According to r2SCAN, cubic HfN8Ti7 in Fm-3m has a computed band gap with spin-orbit coupling of 0.00 eV. According to r2SCAN, tetragonal B2Fe2Ta in I4/mmm has a computed band gap with spin-orbit coupling of 0.00 eV.